Calculated properties

At the MS0 level, Au<sub>4</sub>CoRu<sub>4</sub> in I4/mmm (-3.6% (100) biaxial strain) shows an average DOS within approximately ±0.2 eV of the Fermi level of 0.710 states/eV per atom, a near-E<sub>F</sub> spin polarization of -5.20 % and a highest spin moment of any atom of 2.331 Bohr magnetons. At the OFR2 level, Mo<sub>2</sub>Ru<sub>3</sub> in I4/mmm (remark: doubtful: it includes the strain energy of another functional's geometry) shows a formation enthalpy of 0.3 eV/atom. According to r²SCAN, IrLaO<sub>6</sub>Sb in P312 (-1.5% (0001) biaxial strain) has a lattice parameter a of 5.224 Å, a length of lattice vector c of 5.265 Å, a mass density of 7.324 g/cc, a ⟨d<sub>NN</sub>⟩ of 2.046 Å, a shortest Sb nearest-neighbour distance of 1.996 Å and a maximum first-shell bond length around antimony of 1.996 Å. According to GGA-PBEsol, CoIrZr<sub>2</sub> in R-3m has a mass density of 10.81 g/cc, a ⟨d<sub>NN</sub>⟩ of 2.785 Å, a lattice parameter a of 4.548 Å, a length of lattice vector c of 11.16 Å and a mean bond length between the Zr site and its 8 nearest neighbours of 2.787 Å. At the HSE06 level, CaCl<sub>6</sub>RbSb in P312 shows a computed direct gap E<sub>g</sub>,dir of 4.466 eV, a G<sub>VRH</sub> of 4.98 GPa, a Young's modulus (Voigt–Reuss–Hill average) of 13.21 GPa, a C11 of 26.68 GPa, a C12 of 16.21 GPa and a C13 of 8.58 GPa. At the HSE06 level, Br<sub>2</sub>ClTl<sub>3</sub> in P-3m1 shows a C33 of 22.06 GPa, a C44 of 10.52 GPa, a Hill-averaged Poisson ratio of 0.330, an aggregate compressional wave velocity V<sub>P</sub> of 2.075 km s⁻¹, a transverse elastic wave velocity in the polycrystal of 1.046 km s⁻¹ and a Debye temperature (elastic) of 104.6 K. At the GGA-PBEsol level, Ca<sub>6</sub>HfS<sub>8</sub> in Fm-3m (under uniaxial strain of +3% in the [111] direction) shows a hole effective mass m<sub>h</sub>* harmonically averaged over directions of 0.603 m_e, a strain energy of 4.872 meV/atom and a longitudinal stress in uniaxial tension (+) or compression (−) of 2.337 GPa. According to GGA-PBEsol, Pb2Se3 in C2/c has a formation enthalpy of -0.3 eV/atom.